According to band alignment (HSE06, as a correction to r²SCAN+rVV10), the (010) surface of CdOHF (P212121) (against: Si) (remark: edges about 1.0 eV higher on a face of like energy) has an electron barrier height Φ_e from Si at the most stable surface calculated with HSE06 of 0.00 eV, a HSE06 hole barrier Φ_h from Si at the lowest-energy surface of 2.68 eV and a HSE06 limiting injection barrier from Si of 0.00 eV.
According to band alignment (HSE06, as a correction to r²SCAN+rVV10), the (010) surface of VGaI2Br (Cmcm) (remark: about 0.6 eV more on a face of like energy; the crystal distorts in a learned potential) has an electron barrier height Φ_e from Si at the most stable surface calculated with HSE06 of 0.54 eV.
At the band alignment (HSE06, as a correction to r²SCAN+rVV10) level, the (2-1-12) surface of TiYSbO6 (P312) (against: Si) (remark: about 0.7 eV more on a face of like energy) shows an electron barrier height Φ_e from Si at the most stable surface calculated with HSE06 of 0.47 eV and a HSE06 limiting injection barrier from Si of 0.47 eV.
According to band alignment (HSE06, as a correction to r²SCAN+rVV10), the (010) surface of ScNi2Sr2O4Cl2F (Cmcm) (against: Si) has an electron barrier height Φ_e from Si at the most stable surface calculated with HSE06 of 2.92 eV, a HSE06 hole barrier Φ_h from Si at the lowest-energy surface of 0.27 eV and a HSE06 limiting injection barrier from Si of 0.27 eV.
At the band alignment (HSE06, as a correction to r²SCAN+rVV10) level, the (100) surface of B1 NaH (against: Si) shows an electron barrier height Φ_e from Si at the most stable surface calculated with HSE06 of 4.26 eV, a HSE06 hole barrier Φ_h from Si at the lowest-energy surface of -0.49 eV and a HSE06 limiting injection barrier from Si of -0.49 eV.
According to band alignment (HSE06, as a correction to r²SCAN+rVV10), the (100) surface of TaBiSr2O6 (P21/c) (against: Si) (remark: about 0.6 eV more on a face of like energy) has an electron barrier height Φ_e from Si at the most stable surface calculated with HSE06 of 3.03 eV.
According to band alignment (HSE06, as a correction to r²SCAN+rVV10), the (100) surface of B1 AlN (against: Si) has an electron barrier height Φ_e from Si at the most stable surface calculated with HSE06 of 5.26 eV, a HSE06 hole barrier Φ_h from Si at the lowest-energy surface of -0.24 eV and a HSE06 limiting injection barrier from Si of -0.24 eV.
At the band alignment (HSE06, as a correction to r²SCAN+U+rVV10) level, the (131) surface of TaNi2Na3O6 (C2/m) (against: Si) shows an electron barrier height Φ_e from Si at the most stable surface calculated with HSE06 of 3.58 eV, a HSE06 hole barrier Φ_h from Si at the lowest-energy surface of 0.15 eV and a HSE06 limiting injection barrier from Si of 0.15 eV.